Simulation summary

RPBE run on interfacial diffusion of Sb along the Ti-terminated Rh(111)–TiN(111) coincidence boundary, matched at 16:13 surface cells, rotated by 13.9°, TiN strained by -0.4% and -0.4% (remark: the same calculation in r2SCAN missed its lab check; an idealized interface) finished: Em of the substitutional Sb–Rh vacancy pair along [-101] = 1.78 eV, Em of the substitutional Sb–Rh vacancy pair along [1-21] = 1.78 eV